Computed values

crystal & space group & case & functional & frequency of the lowest Γ-point optical mode (negative values denote imaginary frequencies) [cm^-1] \\
\hline
ZrTi2GeO8 & I-4 & on the lattice of Hf2ZrGeO8 & MACE-MPA-0 (machine-learned potential) & 30.44 \\
Ga3InNAs3 & #25 & - & PBEsol & 43.26 \\